Hf₄Zr₃C₃N₄ (Cm, No. 8); DFT (PBEsol); N(E) within ~0.4 eV of E_F: 0.242 states/eV per atom
MgAl₂O₄ spinel, Ti_Al center, on 1 of 16 sublattice sites; TM (remark: doubtful: it includes the strain energy of another functional's geometry); ΔE_sub: 1.44 eV
TiTaNi₂Si₂ (titanium tantalum nickel silicide) (Amm2, No. 38); r2SCAN meta-GGA; enthalpy of formation: -0.36 eV/atom
PdNi3GeSi3 (Pm), neutral Ge vacancy, 32-atom cell, from the pure elements; HSE06 hybrid DFT (remark: doubtful: it includes the strain energy of another functional's geometry); E_form: 1.36 eV
Ti-Cr-Pd compound Ti₄CrPd₃ (P4/mmm, No. 123), (110) face, film thickness 6.2 Å; MACE-MPA-0 (machine-learned potential); surface energy per unit area: 1.77 J/m²
K8CaSe9 (Cm), far pair; HSE06 hybrid DFT (remark: doubtful: it includes the strain energy of another functional's geometry); pair interaction energy (negative = attractive): -1.403 eV
TiIrAu (C2/m), (100) surface, 8.7 Å film; GAM; N(E) within ~0.2 eV of E_F: 1.045 states/eV per atom
In₂Al₅GaSb₂As₆ (Fmm2, No. 42); r2SCAN meta-GGA; mean atomic volume: 25.7 A^3/atom
LaZnSbS (R3̄m, No. 166), Sc_La center, on 1 of 8 sublattice sites; PET-OMAD-S+D3(BJ) (machine-learned potential); ΔE_sub: 0.84 eV
Ti-Fe-Ir compound Ti₃FeIr₂ (P4/mmm, No. 123); DFT (PBEsol) (remark: without LO-TO splitting); highest-frequency Γ mode without LO–TO splitting: 323 cm^-1
CdS (cadmium sulfide) (Pmmn, No. 59), (010) face, film thickness 6.4 Å; HSE06 hybrid DFT; mean nearest-neighbor separation: 2.501 Å; distance between the top and bottom atomic planes of the slab: 4.192 Å; shortest interatomic contact: 2.470 Å
Y₃Sc₃C₂ (yttrium scandium carbide) (C2, No. 5); DFT (PBEsol) (remark: doubtful: it relaxed to a cell whose proportions differ from the given one's by over 8%); longitudinal sound velocity v_l (polycrystalline): 5.359 km/s; transverse elastic wave velocity in the polycrystal: 3.124 km/s; Debye characteristic temperature from elastic data: 370.3 K